Computed values

[r2SCAN+D4] BiSc3S6 (C2/c, no. 15): B_0 = 55 GPa
[DFT (r2SCAN)] Y4AlSe2 (Cmcm, no. 63): B_0 = 68 GPa
[DFT (r2SCAN)] TiAu4 (I4/m, no. 87): B_0 = 158 GPa
[DFT (r2SCAN)] HfZnAl2 (P4/mmm, no. 123): B_0 = 116 GPa
[DFT (r2SCAN)] NaGdGeO4 (Pnma, no. 62): B_0 = 91 GPa
[DFT (r2SCAN)] YFeAl5 (P4/mmm): B_0 = 89 GPa
[DFT (r2SCAN)] ScHf5N3 (C2/m, no. 12): B_0 = 190 GPa
[DFT (r2SCAN)] PdAu6Zn2 (P42/mnm): B_0 = 150 GPa
[r2SCAN+rVV10] NdMnSi2 (Cmcm, no. 63): B_0 = 88 GPa
[DFT (r2SCAN)] Ba3CaNb2O9 (P-3m1, no. 164): B_0 = 130 GPa
[r2SCAN+rVV10] C3S2 (Cmce, no. 64): B_0 = 8 GPa
[DFT (LDA)] Nb5Cu4Si4 (I4/m): B_0 = 209 GPa